Calculated properties

Q: What does PET-OMAD-S (machine-learned potential) give for Al3RuNb2 in R-3m?
A: The elastic constant C44 is 98.57 GPa, the ν_VRH is 0.272, the speed of sound (longitudinal, polycrystalline) is 6.442 km/s, the transverse wave speed c_T in a polycrystalline solid is 3.603 km/s and the Debye temperature from elastic constants is 481.6 K.